First-principles data

chalcopyrite AgAlTe₂ | r2SCANh | total (electronic + ionic) dielectric constant 9.0